DFT results

monoclinic Co2PtNiSi4 (cobalt platinum nickel silicide) (space group Pm), at 6 GPa by WC -> density of states within about 0.2 eV of the Fermi energy 0.289 states/eV per atom
cubic Lu-Ga compound LuGa3 (space group Pm-3m), +1.5% uniaxial strain along [111] by DFT-PBE -> density of states within about 0.2 eV of the Fermi energy 0.380 states/eV per atom, average Fermi velocity 7.941 10⁵ m/s, strain-induced change in total energy 1.591 meV per atom, σ_uniaxial (tensile > 0) 1.671 GPa
LiRhAl2 (space group Fm-3m), +1% biaxial strain in the (001) plane by DFT-PBE -> density of states within about 0.2 eV of the Fermi energy 0.368 states/eV per atom, average Fermi velocity 8.109 10⁵ m/s
rhombohedral Ta-W-Co-Cu compound TaWCo3Cu (space group R3m), +1% biaxial strain in the (0001) plane by DFT (LDA) -> density of states within about 0.2 eV of the Fermi energy 1.310 states/eV per atom, strain-induced change in total energy 3.783 meV per atom, mean in-plane stress σ∥ (positive = tensile) 5.081 GPa